CsIrS2 (R-3m) | DFT (r2SCAN) | density ρ: 6.239 g/cm3 | average nearest-neighbor distance: 2.616 Å | a-axis lattice constant: 3.723 Å | c: 25.90 Å | Cs-site bond distance averaged over the first neighbor shell: 3.209 Å
Hf2ZrVN4 (Pmmm, No. 47) | DFT (r2SCAN) | density ρ: 10.27 g/cm3 | average nearest-neighbor distance: 2.215 Å | a-axis lattice constant: 3.189 Å | unit cell dimension b: 4.483 Å | c: 6.279 Å | average of the 6 shortest interatomic distances from the V site: 2.217 Å
Hg3Mg3ZnSe7 (R3, No. 146) | hybrid DFT (HSE06) | density ρ: 5.655 g/cm3 | average nearest-neighbor distance: 2.560 Å | a-axis lattice constant: 11.24 Å | c: 10.41 Å | Zn–neighbour distance averaged over the 4 closest atoms: 2.483 Å | Mg–neighbour distance averaged over the 4 closest atoms: 2.579 Å
WIr4Al5 (P4/mmm, No. 123) | DFT (r2SCAN) | density ρ: 13.15 g/cm3 | average nearest-neighbor distance: 2.599 Å | a-axis lattice constant: 2.969 Å | c: 15.58 Å | average of the 12 shortest interatomic distances from the W site: 2.810 Å
Zn4RhCu (I4/mmm, No. 139) | DFT-PBEsol | density ρ: 7.434 g/cm3 | average nearest-neighbor distance: 2.504 Å | a-axis lattice constant: 6.022 Å | c: 5.272 Å | average of the 15 shortest interatomic distances from the Zn site: 3.156 Å
C15 YbCo2 | DFT-PBEsol | density ρ: 11.25 g/cm3
ZnInGe3 (Cm) | DFT-PBEsol | density ρ: 6.514 g/cm3 | average nearest-neighbor distance: 2.671 Å | a-axis lattice constant: 6.277 Å | unit cell dimension b: 6.279 Å | c: 6.021 Å | lattice parameter β (conventional cell): 121.2 degrees
ScGaF6 (R-3, No. 148) | DFT (r2SCAN) | density ρ: 3.550 g/cm3 | average nearest-neighbor distance: 1.903 Å | a-axis lattice constant: 5.229 Å | c: 13.55 Å | average of the 6 shortest interatomic distances from the Sc site: 2.017 Å